A Cl atom (in ClF; bonded to F, and to La of the surface) of reacted ClF3 (split into ClF (on La) and 2 × F (on La)) on clean hexagonal La2O3(0001) (surface coverage 0.83 nm⁻²) was studied in r²SCAN ΔSCF on r²SCAN+rVV10 geometries (remark: its lab check passed, but had no case like this; other products may be lower; a little less sure, as it converged slowly), where its BE(Cl 2p3/2) relative to E_vac of the surface prior to adsorption (single-line experimental calibration) equals 205.26 eV.

A Cl atom (bonded to Ga, and to Hf of the surface) of intact adsorbed GaCl3 on amorphous HfO2 with 6.7 OH groups/nm² (surface coverage 0.84 nm⁻²) was studied in HSE06 ΔSCF on r²SCAN+rVV10 geometries (remark: its lab check passed, but had no case like this; one small patch, and a learned potential made the glass; a bond of the surface opens), where its BE(Cl 2p3/2) relative to E_vac of the surface prior to adsorption (single-line experimental calibration) equals 203.70 eV.

Within HSE06 ΔSCF on r²SCAN+rVV10 geometries, a Cl atom (bonded to Ta; Cl-Ta 2.30 Å) of intact adsorbed TaCl5 on adsorbate-free β-Si3N4(0001) (surface coverage 0.67 nm⁻²) (remark: its lab check passed, but had no case like this; the surface is metastable, as it has a lower form; partly dissociated, with a bond stretched by over 18%; less sure, as electrons probably drifted into a level that the hole pulls down) is found to have a BE(Cl 2p3/2) relative to E_vac of the surface prior to adsorption (single-line experimental calibration) of 205.29 eV.

A Cl atom (in BCl2; bonded to B; one of 2 alike) of reacted BCl3 (split into BCl2 (on O) and Cl (on Al)) on α-Al2O3 with a hydroxylated (0001) facet carrying terminal OH at 5.1 nm⁻² and bridged OH at 5.1 nm⁻² (surface coverage 0.73 nm⁻²) was studied in HSE06 ΔSCF on r²SCAN+rVV10 geometries (remark: its lab check passed, but had no case like this; other products may be lower), where its BE(Cl 2p3/2) relative to E_vac of the surface prior to adsorption (single-line experimental calibration) equals 204.88 eV.

Within PBEsol ΔSCF on r²SCAN+rVV10 geometries, a Cl atom (in ClH2Si; bonded to Si) of reacted SiH2Cl2 (split into ClFH2Si (with F from the slab, with no bond to the surface) and Cl (on Al)) on AlN(10-10), with one F on each top Al and one H on each top N (surface coverage 1.08 nm⁻²) (remark: its lab check passed, but had no case like this; other products may be lower) is found to have a BE(Cl 2p3/2) relative to E_vac of the surface prior to adsorption (single-line experimental calibration) of 206.22 eV.